Simulation summary

Crystal	Space group	Case	Functional	Remark	Calculated bandgap energy [eV]	lab value
Hg<sub>3</sub>ZrSe<sub>2</sub>Br<sub>6</sub>	P2<sub>1</sub>/c	(001) surface, 20.3 Å film	DFT (PBEsol)	-	1.31	-
AgHg<sub>2</sub>InSe<sub>2</sub>S<sub>2</sub>	Fmm2	-	SCAN	doubtful: the gap is so narrow that the bands may be crossed or inverted	0.05	-
K<sub>2</sub>PdS<sub>2</sub>	Pbam	(100) surface, 13.6 Å film	hybrid DFT (HSE06)	-	1.52	-
MnNiS4	C2/m	sheet, 2 layers	hybrid DFT (HSE06)	doubtful	0.52	-
SrCa2O3	P-3m1	(10-10) surface, 9.0 Å film	sX-LDA	-	1.08	-
Sr<sub>4</sub>RhAg<sub>2</sub>	C2/m	(110) surface, 13.2 Å film	HSE12	-	0.00	-
Mo<sub>2</sub>Te<sub>3</sub>Se	-	ultrathin sheet	DFT (r2SCAN)	-	1.20	-
ZrTaCoSi<sub>2</sub>	I-4m2	(100) surface, 5.7 Å film	hybrid DFT (HSE06)	-	0.00	-
In<sub>3</sub>GaAl<sub>2</sub>P<sub>6</sub>	C222	-	MS0	-	2.04	-
Ga<sub>3</sub>Al<sub>2</sub>P<sub>4</sub>Sb	Cm	-	DFT (r2SCAN)	-	1.12	-
Hf<sub>3</sub>NbC<sub>2</sub>Si<sub>2</sub>	P3m1	(11-20) surface, 4.8 Å film	hybrid DFT (HSE06)	-	0.00	-
Cu<sub>2</sub>RuPtZn	C2	-	hybrid DFT (HSE06)	-	0.00	-
TaMo<sub>2</sub>N<sub>3</sub>	P-31m	(10-10) surface, 8.6 Å film	hybrid DFT (HSE06)	-	0.00	-
Ba<sub>2</sub>PdAg<sub>3</sub>Ga<sub>4</sub>	P-4m2	-	DFT (r2SCAN)	-	0.00	-
Y2Sc5N7	C2/m	(001) surface, 14.3 Å film	hybrid DFT (HSE06)	-	1.25	-
GdPd2In	Fm-3m	-	PBEsol+SOC	-	0.00	-
MgIr<sub>2</sub>Sn<sub>2</sub>	-	film, in (10-10) orientation,, about 12 Å thick (on the ordered crystal's own axes), with Co for the outermost Ir	DFT (PBEsol)	-	0.00	-
La2AgZn	Pm	-	hybrid DFT (HSE06)	-	0.00	-
TaNb<sub>2</sub>	I4/mmm	-	DFT (PBEsol)	-	0.00	-
chalcopyrite CdGeP<sub>2</sub>	-	-	hybrid DFT (HSE06)	-	1.72	band gap = 1.72 eV (chalcopyrite, 298 K, direct)
Zr<sub>3</sub>C	R-3m	-	hybrid DFT (HSE06)	-	0.00	-
Ca<sub>4</sub>Mg<sub>5</sub>Sc	P4/mmm	(110) surface, 5.4 Å film	DFT-LDA	-	0.00	-
RhCu4Al5	P4/m	-	HISS	-	0.00	-
KRhF<sub>6</sub>	R-3	(11-20) surface, 7.5 Å film	hybrid DFT (HSE06)	-	2.13	-